Simulation summary

| Formula | Symmetry | Case | Theory | Remark | Result |
|---|---|---|---|---|---|
| rhombohedral iron silver germanide Fe5AgGe2 | R3m, #160 | closely spaced dopants | optB86b-vdW | - | density of states within about 0.4 eV of the Fermi energy 0.921 states/eV per atom; spin polarization P close to the Fermi level -40.33 %; net μ_spin per cell 21.37 Bohr magnetons; largest atomic spin magnetic moment 2.543 Bohr magnetons |
| hexagonal calcium platinum palladium boride CaPt3PdB | P6/mmm, #191 | Sr_Ca (18-fold site), Sr doping level: 25% | vdW-DF3-opt1 | - | density of states within about 0.4 eV of the Fermi energy 0.469 states/eV per atom |
| Ca3Pd2As4 | C2/m | neutral Ca-on-Pd antisite, 36-atom cell | r2SCAN | - | density of states within about 0.4 eV of the Fermi energy 0.256 states/eV per atom |
| hexagonal CaPt4Al6 intermetallic | P-6m2, #187 | neutral Al_Ca, 66-atom supercell | BEEF-vdW | - | density of states within about 0.4 eV of the Fermi energy 0.366 states/eV per atom |
| trigonal cobalt nickel tungsten phosphide CoNiW2P4 | P-3m1, #164 | neutral v_Ni, 32-atom supercell | LDA | - | density of states within about 0.4 eV of the Fermi energy 0.367 states/eV per atom |
| trigonal iron gallium boride Fe6Ga2B | P31m, #157 | Ge_Ga, substitution level 1/6 | r2SCAN+rVV10 | - | density of states within about 0.4 eV of the Fermi energy 0.494 states/eV per atom; spin polarization P close to the Fermi level -58.65 %; net μ_spin per cell 44.3 Bohr magnetons; largest atomic spin magnetic moment 2.715 Bohr magnetons |
| tetragonal La2Ir3AgGa4 intermetallic | P-4m2, #115 | neutral v_Ga (site 2 of 3), 30-atom supercell | r2SCAN | - | density of states within about 0.4 eV of the Fermi energy 0.610 states/eV per atom |
| monoclinic hafnium titanium silicide Hf2Ti3Si4 | P21/c, #14 | - | r2SCAN | - | density of states within about 0.4 eV of the Fermi energy 0.562 states/eV per atom |
| L12 CoPt3 | - | Mn_Co, substitution level 1/8 | HSE12s | - | density of states within about 0.4 eV of the Fermi energy 0.517 states/eV per atom; spin polarization P close to the Fermi level -5.26 %; net μ_spin per cell 31.22 Bohr magnetons; largest atomic spin magnetic moment 4.469 Bohr magnetons |
| trigonal La3ZnIn2 intermetallic | P-3m1, #164 | - | r2SCAN+SOC | - | density of states within about 0.4 eV of the Fermi energy 0.797 states/eV per atom |
| monoclinic Mg6TlIn3Ga6 intermetallic | C2, #5 | - | PBEsol | - | density of states within about 0.4 eV of the Fermi energy 0.391 states/eV per atom; energy relative to the composition-weighted average of Mg3In2Ga3 and Mg3Tl2Ga3 in their Immm forms 2.061 meV atom⁻¹ |
| orthorhombic Pt5AuZn2 intermetallic | Pbam, #55 | neutral Au_Pt (site 1 of 3), 32-atom supercell | PBEsol | - | density of states within about 0.4 eV of the Fermi energy 0.711 states/eV per atom |
| rhombohedral Pb2AsI | R3m, #160 | P_As, substitution level 1/7 | MGGAC | - | density of states within about 0.4 eV of the Fermi energy 0.062 states/eV per atom |
| SrRh4P3 | P4/mmm | S substituting for P (4-fold site), 1 in 12 | rev-vdW-DF2 | - | density of states within about 0.4 eV of the Fermi energy 0.389 states/eV per atom |
| MgZn2-type UNi2 | - | Nb_U, substitution level 1/12 | PBEsol | doubtful | density of states within about 0.4 eV of the Fermi energy 1.768 states/eV per atom; net μ_spin per cell 12.31 Bohr magnetons; largest atomic spin magnetic moment 1.076 Bohr magnetons |
| B20 PtAl | P213, #198 | Mn_Pt, Mn doping level: 6.25% | HSE06 | - | density of states within about 0.4 eV of the Fermi energy 0.113 states/eV per atom; spin polarization P close to the Fermi level -21.06 %; net μ_spin per cell 4.585 Bohr magnetons; largest atomic spin magnetic moment 4.290 Bohr magnetons |